First-principles data

According to DFT-PBEsol, a Li_i× center in LiNbO3-type LiTaO3 (periodic cell with 40 atoms) (remark: doubtful) has a total magnetization of the cell of 0.001 Bohr magnetons and a maximum spin magnetic moment on a single atom of 0.000 Bohr magnetons.